Task: estimate the DFT (PBEsol) result for scheelite strontium tungsten oxide (space group #88) (biaxially strained by -2.4% in the (110) plane).
Answer: atomic volume 14.0 Å³ per atom

Task: estimate the DFT-LDA result for MgZrTe2 (space group #194) (under 0.5 GPa pressure) (remark: doubtful: the gap is so narrow that the bands may be inverted).
Answer: m_e* 0.57 m₀

Q: What does r2SCAN meta-GGA give for CuAs2O6 (space group #2) (in the CuV2O6 lattice)?
A: The maximum spin magnetic moment on a single atom is 0.688 μ_B.

Task: estimate the DFT-LDA result for TiCoPtAl (space group #119).
Answer: DOS near E_F (about ±0.2 eV) 0.557 states/eV per atom and Fermi-surface average of v_F 2.179 10⁵ m/s

Task: estimate the r2SCAN meta-GGA result for Ca2MgPt4Ge3 (space group #115) (biaxially strained by -3% in the (110) plane).
Answer: atomic volume 18.9 Å³ per atom

Q: What does r2SCAN meta-GGA give for NbCo4Ti5 (space group P4/mmm)?
A: The atomic volume is 14.2 Å³ per atom.

Q: What does GLLB-SC give for cubic strontium tin oxide (space group #221) (biaxially strained by -1.5% in the (111) plane) (remark: doubtful)?
A: The hole effective mass (harmonic mean over directions) is 1.233 m₀.

Task: estimate the MS2 result for Mg3WO6 (space group #146).
Answer: m_e* 2.21 m₀

Q: What does HSE06 hybrid DFT give for InAl5P2As4 (space group Cm)?
A: The theoretical bandgap energy is 1.95 eV.

Q: What does r2SCAN meta-GGA give for BaYCo4P4 (space group P4/mmm) (at 3 GPa)?
A: The theoretical bandgap energy is 0.00 eV.

Q: What does r²SCAN+D3(BJ) give for ordered In0.25Ga0.75S (space group #160) (under 2 GPa pressure)?
A: The a-axis lattice constant is 3.614 angstrom, the lattice parameter c is 45.72 angstrom, the calculated density is 4.357 g/cc, the average nearest-neighbour interatomic distance is 2.364 angstrom, the min. Ga–1NN distance is 2.329 angstrom and the longest Ga bond length in the first coordination shell is 2.592 angstrom.

Task: estimate the vdW-DF2 result for SrCuMnGe2 (space group #5) (remark: not the ground state; doubtful: it includes the strain energy of another functional's geometry).
Answer: E_form -0.19 eV atom⁻¹